Computed values

DFT (LDA) run on CsAsO2 (P3_121) (remark: doubtful: the cell is unstable against strain in DFT) finished: incompressibility = 29 GPa